Simulation summary

Crystal  Case  Functional  Remark  Excess energy per surface area (mean of both faces, relative to the crystal and free HF and H2O at 0 K) [J/m²]  Energy relative to the bulk monoclinic (P21/c) phase and free HF and H2O at 0 K [meV per cation]  Energy change from the bare film (per O replaced by 2 F, taking up HF and giving off H2O, negative if favorable) [eV]  Magnitude of the difference between its faces' vacuum levels [eV]
a free-standing (101) film of 2 cation layers cut from tetragonal (P42/nmc) Hf0.5Zr0.5O2  indexed on a 3.6 × 3.6 × 5.2 Å cell, Hf and Zr in alternate planes, with 4 × (O replaced by 2 F) on each face per 45 Å² cell  r2SCAN on r2SCAN+rVV10 geometries  not checked against measurements; the film left that phase as it relaxed, and what it became depends on the search; the phase may yet survive in DFT  -1.370  -850.0  -1.818  0.00